r2SCAN+rVV10 predicts that Pt2InSe3 (platinum indium selenide) [P-3m1, no. 164] has an elastic shear modulus of 31 GPa and a Young's modulus of 80 GPa.
r2SCAN+rVV10 predicts that H1 La2 O1 Pb1 [I-4m2, no. 119] has a magnetic moment per atom of 0.00 μ_B/atom.